Simulation summary

Task: estimate the r2SCAN result for an O atom (bonded to 1 In and 3 Zn; 3.75 Å from the defect) at an O vacancy (charge +2; the missing O was bonded to 1 In and 3 Zn; nearest metals Zn at 1.8 Å, In at 2.5 Å, Zn at 2.5 Å, Zn at 2.6 Å and In at 3.3 Å) in amorphous indium-zinc oxide (1:2 In:Zn) (remark: such values missed their lab check; a learned potential made the glass; includes a lasting rearrangement of the glass).
Answer: C_Q (e²qQ/h) of ¹⁷O -1.88 MHz and asymmetry parameter η of the electric field gradient tensor 0.73

Task: estimate the DD-PBE0 on HSE06 geometries result for an Os(Ga) center in GaN (charge 0, spin 1/2, about Cs symmetry, nucleus: Ga with 4 N at 1.95 to 1.96 Å, 3.19 Å from the atom with the most spin, mean of 2 alike) (remark: the isotropic part lacks core polarization).
Answer: isotropic hyperfine parameter a(⁶⁹Ga) 9.75 MHz and b(⁶⁹Ga) (axial hf term, A∥ = a + 2b) -0.56 MHz

Task: estimate the r2SCAN with half a core hole result for an O atom (neighbours Ga at 1.85 Å (which has 5 O), In at 2.11 Å (6 O), In at 2.20 Å (6 O)) in a-InGaZnO (In:Ga:Zn = 3:2:1) (sample 7, generated by quenching, no defect introduced, smeared by 1 eV, energy axis anchored to the peak position measured for ZnO) (remark: such values missed their lab check; a learned potential made the glass).
Answer: onset energy of the oxygen K-edge NEXAFS spectrum at the 0.25 Mb level 531.23 eV, O K-edge XAS intensity-weighted average energy (IWAE, 528–548 eV) 538.83 eV, E_peak (O K-edge XAS, peak 1 of 3) 534.1 eV, position of the 2nd of 3 oxygen K-edge absorption peaks 535.5 eV and position of the 3rd of 3 oxygen K-edge X-ray absorption peaks 538.2 eV

Q: What does RPBE ΔSCF on r2SCAN+rVV10 geometries give for a C atom (in CO; bonded to O, and to O of the surface) of reacted dicobalt hexacarbonyl tert-butylacetylene (split into C10H10Co2O4 (on Ir), CO (on Ir and O) and CO2 (with O from the slab, with no bond to the surface)) on (111) surface of iridium with 25% of its fcc hollows occupied by oxygen in a 2×2 superstructure (surface coverage 0.98 nm⁻²) (remark: not checked against measurements; other products may be lower)?
A: The core-level C 1s binding-energy shift (relative to C bonded to O and Co in gaseous CCTBA, a mean over 6 such atoms, after adding the adsorbate-free surface's work function) is 1.22 eV.

Task: estimate the PBEsol ΔSCF on r2SCAN+rVV10 geometries result for a surface Hf atom (bonded to 5 O and H, and to 2 C of the adsorbate; 0.8 Å below the adsorbate-free surface's top heavy atom) beside intact adsorbed ZnEt2 on clean (001)-oriented monoclinic HfO2 surface (surface coverage 0.95 nm⁻²) (remark: its lab check passed, but had no case like this; the surface is metastable, as it has a lower form; less sure for a transition metal in a compound).
Answer: Hf 4f7/2 CLS relative to the substrate component 0.11 eV

Task: estimate the rev-vdW-DF2 result for AlH(CH3)2_ad on the mixed Al–Ir termination of IrAl(110) already covered by Ir adatoms at an areal density of 15.6 nm⁻² (periodic surface cell of 1.02 square nanometres) (remark: a bond is so stretched that an adsorbate may be little more than its pieces; a pose with a barely broken bond is lower; an adsorbed state may be short-lived; it may split as it lands).
Answer: net adsorbate charge (Bader partitioning of the electron density) 1.00 e, change in work function due to adsorption -0.68 eV and upper end of the adsorbate's harmonic vibrational spectrum 3021 cm^-1

Task: estimate the r2SCAN+rVV10 result for a Cl atom (in Cl2Mo; bonded to Mo; Cl-Mo 2.24 Å) of the adsorbed product of the step O-H* + (O)2MoCl3* → (O)3MoCl2* + HCl (earlier: MoCl5 binds at O-H and loses Cl as HCl, then the grafted group loses Cl as HCl to another O-H) on OH-terminated amorphous SiO2 (4.1 OH nm⁻²) (surface coverage 0.69 nm⁻²) (remark: one small patch, and a learned potential made the glass; the surface is metastable, as it has a lower form; the product may have lower forms).
Answer: height relative to the topmost heavy atom of the surface before adsorption 2.0 angstrom

Q: What does ωB97M-V//r2SCAN+rVV10 give for the reaction Sc(NMe2)* + F* + Ga(NMe2)3(g) → Sc(NMe2)2* + GaF(NMe2)2(g) at a top Sc atom (originally bonded to 6 F) on sixfold-coordinated site on ScF3(100) (in-plane supercell area: 1.62 nm2) (remark: not checked against measurements; a state may be metastable)?
A: The reaction energy of ligand uptake is 0.65 eV.